{"compound": "InGaSSe", "space_group": "R3m", "method": "PET-MAD-S 1.6+D3(BJ) (machine-learned potential)", "energy of formation [eV/atom]": -0.69}
{"compound": "MoSnS4", "space_group": "Cm", "system": "2D slab, number of layers: 1", "method": "LDA", "density of states within about 0.2 eV of the Fermi level [states/eV per atom]": 0.317}
{"compound": "VNbO4", "space_group": "Pmma", "method": "HSEsol", "largest spin moment on one atom [μB]": 1.704}
{"compound": "CsLuAsBr", "space_group": "P-6m2", "method": "GGA-PBEsol", "lattice constant a [Å]": 4.245, "lattice constant c [Å]": 16.59}
{"compound": "AgLiKI3", "space_group": "Pmm2", "system": "K_Ag^0 defect, cell size N_atoms = 24", "method": "GGA-PBEsol", "mean outward shift of the defect site's first shell of neighbours [Å]": 0.429, "largest shift of a host atom [Å]": 0.622}
{"compound": "(001)-oriented Al5Co2 surface", "space_group": "C2/m", "system": "slab thickness = 11.9 Å", "method": "LDA", "surface energy [J/m2]": 1.38}
{"compound": "Ta2NbVO8", "space_group": "C222", "method": "GGA-PBEsol", "density of states within about 0.4 eV of the Fermi level [states/eV per atom]": 0.448, "spin polarisation near the Fermi level [%]": 57.77, "largest spin moment on one atom [μB]": 2.274}
{"compound": "NbGa3", "space_group": "I4/mmm", "system": "Mo substituting for Nb, 11.1% Mo", "method": "GGA-PBEsol", "lattice constant a [Å]": 3.769, "lattice constant c [Å]": 8.653, "mean distance from the doped site to its 12 nearest neighbours [Å]": 2.793, "change in volume per atom [%]": -0.500}
{"compound": "(100)-oriented Bi2Se3 surface", "space_group": "Pnma", "system": "slab thickness = 17.5 Å", "method": "GGA-PBEsol", "mean distance to the nearest neighbour [Å]": 2.781, "distance between the film's outermost nuclei [Å]": 17.14, "shortest distance between two atoms [Å]": 2.680}
{"compound": "Sn3Ni3Zr2Hf", "space_group": "Imm2", "method": "SevenNet-0 (machine-learned potential)", "volume [Å³/atom]": 19.3}
{"compound": "Ta3Te2S4", "system": "2D slab", "method": "PET-MAD-S 1.6 (machine-learned potential)", "energy of formation [eV/atom]": -0.93}
{"compound": "YNaS2", "space_group": "R-3m", "system": "V_Y^0 defect, cell size N_atoms = 28", "method": "r²SCAN", "mean outward shift of the defect site's first shell of neighbours [Å]": 0.061, "largest shift of a host atom [Å]": 0.103}
{"compound": "hexagonal-diamond Ge", "space_group": "P63/mmc", "system": "(10-10) surface, 13.9 Å film, hydrogen-capped", "method": "SCAN", "computed band gap [eV]": 0.62}
{"compound": "TiPbO3", "space_group": "R3m", "method": "GGA-PBEsol", "highest zone-centre vibration of the computed cell [cm⁻¹]": 795.2}
{"compound": "GaIn5Se5S", "space_group": "P3m1", "system": "V_Se^0 defect (site 3 of 5), cell size N_atoms = 36", "method": "PBE+D3(BJ)", "mean outward shift of the defect site's first shell of neighbours [Å]": -0.364, "largest shift of a host atom [Å]": 0.368}
{"compound": "InTe", "space_group": "R3m", "system": "2D slab, number of layers: 1", "method": "PBE+D3", "remark": "doubtful", "cleavage energy [J/m2]": 0.26}
{"compound": "(101)-oriented VSb2 surface", "space_group": "I4/mcm", "system": "slab thickness = 4.2 Å", "method": "LDA", "remark": "doubtful: it includes the strain energy of another functional's geometry", "surface energy [J/m2]": 0.99}
{"compound": "ilmenite-type MgSnO3", "space_group": "R-3", "system": "(11-20) surface, 5.3 Å film", "method": "GGA-PBE", "electron affinity [eV]": 4.81}
{"compound": "WN", "system": "slab model of the (10-10) surface, thickness ≈ 8 Å, Ga substituted for the outermost W", "method": "GGA-PBE", "mean distance to the nearest neighbour [Å]": 1.946, "height between the outermost atoms [Å]": 6.868, "distance from a replaced site to the nearest atom of the rest of the film [Å]": 1.925}
{"compound": "Ga4ZnMgO8", "space_group": "F-43m", "method": "MACE-MPA-0 (machine-learned potential)", "transverse speed of sound in a polycrystal [km/s]": 3.637, "elastic Debye temperature [K]": 548.1}
{"compound": "(11-20)-oriented ZnMgSe2 surface", "space_group": "R3m", "system": "slab thickness = 8.3 Å", "method": "LAK", "remark": "doubtful: it includes the strain energy of another functional's geometry", "surface energy [J/m2]": 0.49}
{"compound": "Cd2TeSe", "space_group": "P-4m2", "method": "GGA-PBE", "computed band gap [eV]": 0.42}
{"compound": "HfZrCN", "space_group": "P21/m", "method": "GGA-PBE", "density of states within about 0.2 eV of the Fermi level [states/eV per atom]": 0.249}
{"compound": "epsilon-TaN", "space_group": "P-62m", "method": "GGA-PBEsol", "density of states within about 0.4 eV of the Fermi level [states/eV per atom]": 0.107}